Q: What does harmonic transition-state theory on r2SCAN+rVV10//rev-vdW-DF2 give for H transfer from adsorbed acac to the Ru(10-15) surface to form adsorbed CH3C(O)CHC(CH2)O (acac: acetylacetonate) (remark: the same calculation in rev-vdW-DF2 missed its lab check on barriers)?
A: The log10 of the forward rate constant in s⁻¹ (200 °C) is 9.4, the log10 of the forward rate constant in s⁻¹ (300 °C) is 10.0, the log10 of the forward rate constant in s⁻¹ (400 °C) is 10.4 and the log10 of the backward rate constant in s⁻¹ (300 °C, per site at unit coverages) is 5.5.

Q: What does LC-ωPBE-D3(BJ)/SMD//B3LYP-D4 give for F⁻-mediated aqueous Si–N bond hydrolysis in the SiF3-N(SiH3)2 cluster model of SiN_x (associative attack at 1 molar etchant, with 3 more water molecules included explicitly) (remark: this method missed its lab check; ωB97M-V's Si-N barriers are far below those from measured etch rates)?
A: The Gibbs energy barrier at 25 °C (largest rise from the reactants or any minimum reached first, even off the path) is 70.4 kJ/mol and the log10 of the Eyring rate per bond in s⁻¹ (25 °C, 1 mol/L of etchant) is 0.5.